| compound | case | method | remark | peroxide formation energy per added O, referenced to the clean slab and O₂ (negative = exothermic) [eV] |
|---|---|---|---|---|
| slab model of the tetragonal Hf₀.₅Zr₀.₅O₂ (110) surface (P42/nmc, free-standing, 6 cation layers) | indexed on a 3.6 × 3.6 × 5.2 Å cell, Hf and Zr in alternate planes, with 1 × (O added as a peroxide) on each face per 26 Å² cell | r²SCAN on r²SCAN+rVV10 geometries | not checked against measurements; the bare film is only metastable; it may have no barrier to the lower form; only metastable | -0.133 |